Simulation summary

At the ωB97X-D3(BJ) level, gaseous ScMe2(OH)⁻ (doublet, anion of: hydroxodimethylscandium) shows a Sc-C distance (center to ligand) of 2.251 Å, a Sc-O distance of 1.926 Å, a C-Sc-C angle of 108 degrees and a C-Sc-O angle of 113 degrees.
At the PBEsol level, the band of the rock of CH3 bonded to C (mixed with the rock of CH3 bonded to N; the highest in wavenumber of 3 such; 3 modes per cell) at the reacting site after the step N-H* + Hf(NEtMe)4 → N-Hf(NEtMe)3* + HNEtMe on NH$_2$/H-terminated AlN(10$\bar{1}$0) (one NH$_2$ on each surface Al, one H on each surface N) (0.9 nm² surface cell) (remark: not checked against measurements; the product may have lower forms; rough, from few k-points) shows an infrared intensity (per cell, summed over both in-plane directions) of 84 km/mol.
According to transition-state theory on ωB97M(2)//ωB97M-V, the gas-phase reaction BiBr3 + H2O → BiBr2(OH) + HBr (remark: not checked against measurements; the saddle lies below the separated products; the barrier from the reactants' complex may be much higher) has a log10 of the rate per molecule in s⁻¹ under 100 Pa of the co-reactant (200 °C) of -3.4, a log10 of the rate per molecule in s⁻¹ under 100 Pa of the co-reactant (300 °C) of -2.3 and a log10 of the rate per molecule in s⁻¹ under 100 Pa of the co-reactant (400 °C) of -1.5.
According to r2SCAN, an In atom (bonded to 5 O; 4.00 Å from the defect) at an O vacancy holding two H (charge 0; as two H on metals; the missing O was bonded to 1 In and 2 Ga; nearest metals Ga at 2.0 Å, Ga at 2.0 Å, In at 2.4 Å, Zn at 2.9 Å and Zn at 3.0 Å) in amorphous InGaZnO4 (remark: not checked against measurements; a learned potential made the glass; with the core hole its sign may differ) has an initial-state In 1s binding-energy shift (relative to its element's mean in the defect-free film) of -0.03 eV and an initial-state In 1s binding-energy shift (relative to the same atom without the defect) of 0.14 eV.
According to r2SCAN+rVV10, CF4 adsorbed on bare cubic TaN(100), distorted (coverage 0.65 per nm², intact) (remark: this method missed its lab check; the program warned about an electronic state; the thin slab distorts; the surface is metastable, as it has a lower form; at best metastable, as a reacted form is lower in r2SCAN+rVV10) has an adsorption energy (negative if bound) of -0.33 eV.
According to HSE06 ΔSCF on r2SCAN geometries, an O atom (of a hydroxyl; neighbours Zn at 1.96 Å (which has 4 O), In at 2.11 Å (6 O); H at 0.985 Å; 0.98 Å from the defect) at an O vacancy holding two H (charge +2; as one H on metal and a hydroxyl; the missing O was bonded to 2 Ga and 1 Zn; nearest metals Ga at 1.7 Å, Zn at 1.9 Å, Ga at 2.5 Å, Ga at 3.1 Å and In at 3.5 Å) in amorphous In-Ga-Zn oxide (In:Ga:Zn = 1:3:2) (remark: a learned potential made the glass; without the cell's charged background, about 0.2 eV higher per unit of positive charge) has a core-level O 1s binding-energy shift (relative to its element's mean in the defect-free film) of 1.03 eV.
According to B2GP-PLYP-D3(BJ)//ωB97X-D3(BJ), the gas-phase dissociative electron attachment e⁻ + GaS → Ga + S⁻ (remark: not checked against measurements) has a thermochemical threshold energy at 0 K of 1.56 eV.
According to HSE06, F on O's site in α-quartz GeO2 (space group P3121) (charge 0, spin 1/2, about C1 symmetry, nucleus: O with 2 Ge at 1.73 to 1.74 Å, 4.14 Å from the atom with the most spin) (remark: this charge is never the stable one) has an isotropic ¹⁷O hyperfine coupling a of -4.14 MHz, an axial ¹⁷O hyperfine coupling b (A∥ = a + 2b) of -1.13 MHz, a quadrupole coupling eQVzz/h of ¹⁷O of -7.19 MHz, a field-gradient asymmetry η of 0.71, a net spin on the atom (in its Voronoi cell) of 0.006 electrons and a net p spin on the atom (in its PAW sphere) of 0.005 electrons.